First-principles data

[r2SCAN+U] CaO9V4 (#85) (remark: the magnetic order is undecided): maximum local moment m_max = 0.70 μB, spontaneous magnetization = 0.00 T, energy of the lowest non-ferromagnetic order relative to the ferromagnetic state = -3 meV per magnetic atom
[r2SCAN] Fe7Ni2 (#12): maximum local moment m_max = 2.98 μB, spontaneous magnetization = 2.37 T, unsigned degree of spin polarisation at E_F = 65 %, energy of the lowest non-ferromagnetic order relative to the ferromagnetic state = 133 meV per magnetic atom
[r2SCAN] As2NaTc3 (#191): maximum local moment m_max = 1.11 μB, spontaneous magnetization = 0.00 T, unsigned degree of spin polarisation at E_F = 0.00 %, energy of the lowest non-ferromagnetic order relative to the ferromagnetic state = -30 meV per magnetic atom
[r2SCAN] ThFe2Al10 (Cmcm): maximum local moment m_max = 1.03 μB, spontaneous magnetization = 0.00 T, unsigned degree of spin polarisation at E_F = 0.00 %, energy of the lowest non-ferromagnetic order relative to the ferromagnetic state = -10 meV per magnetic atom